We ran DFT (r2SCAN) on Mg4PdPt (space group I422, tetragonal) and found that its volume per atom is 18.7 Å³ per atom.